monoclinic OsLi5O6 [C2/m, no. 12]; r2SCAN; total magnetic moment per atom: 0.00 μB per atom
cubic Fe3Mn4CaO12 [Im-3, no. 204]; r2SCAN+U; cell volume per atom: 9.9 Å³ per atom
Sr2GeP4 [I-42d], gap: G0W0, wavelength: 808, thickness: 500; r2SCAN; computed Kane parameter Ep for the transition across the lowest direct bandgap: 0.00 eV
perovskite PrCoO3 [Pnma]; PBE (remark: 4f moments left out); total magnetic moment per atom: 0.00 μB per atom